{"compound": "bare TiN(100) versus amorphous SiO2 with 4.1 OH per nm²", "system": "initial uptake of MoOCl4 after the inhibitor acetylacetone (enol) (100 Pa; a full layer wherever it stays), precursor at 10 Pa", "method": "transition-state theory on r2SCAN+rVV10 (no better than guessing on published processes)", "remark": "this method missed its lab check on sticking probabilities; first steps on ideal surfaces, not a film's selectivity; one patch of a glass that a learned potential made; the slab has a lower form; this approach missed its lab check on selectivity; uptake on TiN(100) may be too high", "log10 of the uptake rate on TiN(100) over that on SiO2 at 250 °C": 1.2, "log10 of the uptake rate on TiN(100) over that on SiO2 at 400 °C": 1.8}